Computed values

Zn4S2SeTe (P3m1, #156), P3m1-ordered, unlike-pair fraction 10%
functional: Stillinger-Weber (force field)
atomic volume: 22.9 Å³/atom

Mg2CdZnO4 (R3m, #160), pressure: 4.5 GPa
functional: DFT-PBE
cell length a: 3.072 Å
lattice parameter c: 30.62 Å
D_calc: 5.780 g/cc
mean nearest-neighbour (NN) spacing: 2.153 Å
shortest O–neighbor distance in the first coordination shell: 2.109 Å
longest center-to-vertex distance in the O coordination polyhedron: 2.341 Å